DFT results

Within DFT-PBEsol, a C_i^0 center in Pd6TaHf in P63/mmc (32 atoms per supercell, pure elements as reference) is found to have a defect formation enthalpy ΔH_f of 2.18 eV. A V_Al^0 center (next to 10 Al) in Al11RuY in P-1 (26 atoms per supercell, pure elements as reference) was studied in mBEEF (remark: doubtful: it includes the strain energy of another functional's geometry), where its defect formation enthalpy ΔH_f equals -0.33 eV. Within rMS-RPBEl, a V_La^0 center in Zn4LaMg2 in I4/mmm (28 atoms per supercell, pure elements as reference) (remark: doubtful: it includes the strain energy of another functional's geometry) is found to have a defect formation enthalpy ΔH_f of 2.03 eV. A neutral Ta-on-Ir antisite (next to 6 Co, 2 Ir, 2 Ta and 2 Ti) in TiTaIr2Co4 in Pmm2 (32-atom cell, from the pure elements) was studied in DFT-r2SCAN, where its defect formation enthalpy ΔH_f equals 1.12 eV. A Se_i^0 center in Sn3Ge3Se2Te4 in P1 (24 atoms per supercell, pure elements as reference) was studied in DFT-HSE06 (remark: doubtful: it includes the strain energy of another functional's geometry), where its defect formation enthalpy ΔH_f equals 1.77 eV. A neutral Pd vacancy in SrPdIn in P-6m2 (36-atom cell, from the pure elements) was studied in DFT-HSE06 (remark: doubtful: it includes the strain energy of another functional's geometry), where its defect formation enthalpy ΔH_f equals 1.58 eV. Within DFT-HSE06, a neutral Cu interstitial in Ba2TaAs3 in Cmcm (24-atom cell, from the pure elements) (remark: doubtful: it includes the strain energy of another functional's geometry) is found to have a defect formation enthalpy ΔH_f of 1.09 eV. A neutral N vacancy (site 3 of 6) in TaW4MoN6 in P3m1 (48-atom cell, from the pure elements) was studied in DFT-r2SCAN, where its defect formation enthalpy ΔH_f equals 1.22 eV.